Simulation summary

When the copper aluminum indium selenide Cu3Al2InSe6 (C2) is calculated with HSE06+D3(BJ), the volume is 20.5 Å³/atom. When the (001) surface of yttrium rhenium silicide YRe4Si2 (P4_2/mnm) (4.1-Å-thick slab) is calculated with DFT-r2SCAN, the density of states within about 0.2 eV of the Fermi level is 0.748 states/eV per atom. We ran DFT-PBEsol on the (100) surface of Cr2AlB2 (Cmmm) (5.8 Å film) and found that its surface energy is 3.65 J/m2. We ran TM on Sn3Y9PTe5 (C2) (large pair separation) and found that its density of states within about 0.4 eV of the Fermi level is 0.282 states/eV per atom. When the (100) surface of perovskite LuGaO3 (Pnma) (8.3 Å film) is calculated with DFT-HSE06, the computed band gap is 4.02 eV. We ran MACE-MPA-0 (machine-learned potential) on Ca2PdRh3Ge2P2 (C2) and found that its formation energy is -0.88 eV/atom. We ran BEEF-vdW on Nb2W4PtAl intermetallic (Pm) and found that its computed band gap is 0.00 eV. When a (100) film of HgZnSe2 (about 11 Å thick ({10-10} on the underlying hexagonal axes), with S for the outermost Se) is calculated with DFT-r2SCAN, the electron affinity is 4.58 eV. We ran DFT-HSE06 on the (100) surface of barium copper cadmium sulfide Ba2Cu2Cd2S5 (C2/m) (13.2-Å-thick slab) and found that its mean distance to the nearest neighbour is 2.528 Å, its distance between the film's outermost nuclei is 11.12 Å and its shortest distance between two atoms is 2.293 Å. When a neutral P vacancy (next to 3 Al and 1 In) in In2AlP3 (P21) (24-atom cell, from the pure elements) is calculated with DFT-r2SCAN (remark: doubtful: it includes the strain energy of another functional's geometry), the formation energy is 3.91 eV. When a bismuth atom occupying a tin lattice site (site 3 of 3) in Ni5Sn7 intermetallic (I4mm) (1 in every 21 substituted) is calculated with DFT-r2SCAN, the lattice constant a is 8.364 Å, the lattice constant c is 6.297 Å, the mean distance from the doped site to its 5 nearest neighbours is 2.772 Å and the change in volume per atom is 1.070 %. When the (101) surface of Sc3ZnAl2 (P4/mmm) (12.5 Å film) is calculated with DFT (LDA) (remark: doubtful: it includes the strain energy of another functional's geometry), the surface energy is 1.80 J/m2.